{"formula": "CuTe₂", "sg": "No. 164", "xc": "r²SCAN+rVV10", "D_calc [g/cm³]": 7.59, "decomposition energy (negative if stable) [meV per atom]": 31, "atomisation energy per atom [eV atom⁻¹]": 3.06, "electronic DOS g(EF) [per eV per atom]": 0.50}
{"formula": "wolframite InTaO₄", "xc": "DD-r²SCANH with spin-orbit coupling", "calculated band-gap energy [eV]": 6.20}
{"formula": "cuprostibite (Cu₂Sb)", "xc": "DFT (r2SCAN)", "shear modulus [GPa]": 40, "elastic modulus [GPa]": 107, "observed": "Young's modulus 101 GPa (intermetallic grain in 70Bi-20Sb-10Cu solder, nanoindentation)"}
{"formula": "MnGeO₄", "sg": "No. 62", "xc": "r²SCAN+rVV10", "magnetic moment per atom [μB/atom]": 0.00}
{"formula": "La2B12H", "sg": "P4/mmm", "xc": "DFT (r2SCAN)", "magnetic moment per atom [μB/atom]": 0.00}
{"formula": "Zr3Co4Si4", "sg": "Immm", "xc": "DFT (LDA)", "shear modulus [GPa]": 115, "elastic modulus [GPa]": 290}
{"formula": "CdAl₁₂Sn₅O₂₄", "sg": "No. 6", "xc": "r²SCANh", "calculated band-gap energy [eV]": 3.56}
{"formula": "L12 HfIr₃", "xc": "DFT (r2SCAN)", "formation enthalpy [eV atom⁻¹]": -0.87}
{"formula": "Si₃₉C₄₁", "sg": "No. 81", "case": "ion: Cu, by: interstitial, directions: 1", "xc": "r²SCAN (on a learned potential's structures, which DFT didn't relax again where its forces were small, with any size correction from that potential's own relaxations)", "copper interstitial migration energy along the most favorable pathway [eV]": 2.45}
{"formula": "TlCa₂NbO₆", "sg": "No. 14", "case": "neutral oxygen vacancy (VO)", "xc": "DFT-PBEsol", "M_tot(with vacancy) − M_tot(pristine) [μB]": 0.00}
{"formula": "ZnV₇O₁₇", "sg": "No. 12", "xc": "r²SCAN+U", "remark": "the magnetic order is undecided", "largest atomic magnetic moment [μB]": 0.70, "magnetization [T]": 0.10, "E(lowest non-FM order) − E(FM) [meV per magnetic atom]": -0.2}
{"formula": "CaGa₂Si₂", "sg": "No. 164", "xc": "DFT (r2SCAN)", "formation enthalpy [eV atom⁻¹]": -0.26}